Task: estimate the r²SCAN result for the 197Au Mössbauer spectrum of tetragonal AuPd5Ba8 [I-4, No. 82].
Answer: nuclear quadrupole splitting of Au -1.32 mm/s, EFG V_zz (Au) -12.5 ×10²¹ V/m² and quadrupole asymmetry parameter for gold 0.00

Task: estimate the r²SCAN result for the 193Ir Mössbauer spectrum of MgIrTlH6 [P312].
Answer: nuclear quadrupole splitting of Ir 0.86 mm/s, EFG V_zz (Ir) 5.55 ×10²¹ V/m² and quadrupole asymmetry parameter for iridium 0.00

Q: What does r²SCAN give for the 193Ir Mössbauer spectrum of orthorhombic IrNiCoFe [Pmmm, No. 47]?
A: The nuclear quadrupole splitting of Ir is 0.62 mm/s, the EFG V_zz (Ir) is 3.89 ×10²¹ V/m² and the quadrupole asymmetry parameter for iridium is 0.47.

Task: estimate the r²SCAN result for the 193Ir Mössbauer spectrum of monoclinic Zn3IrNi6 [P2_1/m, No. 11].
Answer: nuclear quadrupole splitting of Ir -0.62 mm/s, EFG V_zz (Ir) -3.86 ×10²¹ V/m² and quadrupole asymmetry parameter for iridium 0.45